DFT results

AlGaSb2 (R3m, rhombohedral) by PBEsol → elastic stiffness coefficient c33 103.7 GPa, elastic stiffness coefficient c44 26.38 GPa, Voigt-Reuss-Hill Poisson ratio ν_VRH 0.262, theoretical Vickers hardness (Hv, empirical model) 4.513 GPa, vL (polycrystal) 4.358 km s⁻¹, polycrystalline transverse sound velocity 2.477 km s⁻¹; vs measured: Al0.5Ga0.5Sb (alloy, F-43m): Knoop hardness 335 kgf/mm² (polycrystal)